First-principles data

compound, space group, system, theory, specific surface energy [J/m²]
Ni-Fe compound NiFe, P4/nmm, "(100) surface plane, thickness t = 3.7 Å", CHGNet 0.3.0 (machine-learned potential), 1.96